DFT results

formula; system; functional; electronic DOS in a window of about ±0.2 eV centered on the Fermi energy [states/eV per atom]; spin polarisation of the electronic states near the Fermi level [%]; max. atomic spin moment ms [μ_B]
VNi₂; (010) surface slab, thickness ≈ 7 Å, Cr substituted for the outermost V; AM05; 1.269; 0.85; 2.818